[GAM] Au3InSbBi (space group P21/m), (0 1 0) facet, 6.1 Å thick film (remark: doubtful: it includes the strain energy of another functional's geometry): surface energy = 0.2 J/m2
[DFT-HSE06] Sr2MgIn2 (space group P4/mbm), (1 0 0) facet, 7.9 Å thick film (remark: doubtful: it includes the strain energy of another functional's geometry): surface energy = 0.6 J/m2
[DFT-r2SCAN] CaAg2Ga (space group R-3m), (10-10) facet, 6.5 Å thick film: mean distance to the nearest neighbour = 2.765 Å, distance between the film's outermost nuclei = 5.640 Å, shortest distance between two atoms = 2.606 Å
[DFT-r2SCAN] Ga6PAs5 (space group Pmm2), Sn substituting for Ga (site 1 of 4), 1 in 24: lattice constant a = 3.994 Å, lattice constant b = 12.07 Å, lattice constant c = 5.654 Å, mean distance from the doped site to its 4 nearest neighbours = 2.611 Å, change in volume per atom = 1.813 %
[r2SCAN-L] VIr3In2 (space group P4/mmm) (remark: doubtful: it includes the strain energy of another functional's geometry): formation energy = -0.3 eV/atom
[DFT-r2SCAN] cobalt metal (Co) (space group Fm-3m), point defect In_Co, 1 in every 27 substituted: density of states within about 0.4 eV of the Fermi level = 0.712 states/eV per atom, spin polarisation near the Fermi level = -67.95 %, net spin moment of the cell = 47.37 μB, largest spin moment on one atom = 1.948 μB
[DFT-r2SCAN] A-type Y2O3 (space group P-3m1), Nb substituting for Y, 1 in 18 (remark: doubtful): largest spin moment on one atom = 1.143 μB
[PET-MAD-S 1.6 (machine-learned potential)] Pb2HgSnTe3Se (space group Pm): elastic Debye temperature = 136.4 K
[DFT-PBEsol] MgRh2Ni (space group I-4m2), neutral point defect N_i, 32-atom supercell, elemental reference states: formation energy = 0.2 eV
[DFT-HSE06] AgTe3I (space group Pmna), point defect S_Te (3-fold site), 1 in every 24 substituted (remark: doubtful: it includes the strain energy of another functional's geometry): substitution energy = 0.2 eV
[DFT (LDA)] In4AsSb3 (space group C2/m), (0 1 0) facet, 4.2 Å thick film: calculated band gap = 0.0 eV
[DFT-r2SCAN] TaPd3 (space group Pmmn), (1 0 0) facet, 4.5 Å thick film: density of states within about 0.2 eV of the Fermi level = 0.683 states/eV per atom